Calculated properties

r2SCAN on HSE06 geometries predicts that the complex formed by Al replacing Mg and a Mg vacancy defect in magnesia (charge +1, spin 1, about C2v symmetry, nucleus: Mg with 6 O at 2.05 to 2.14 Å, 2.14 Å from the atom with the most spin, mean of 4 alike) (remark: the sign means little, as η is near 1) has a CQ(²⁵Mg) of -2.22 MHz.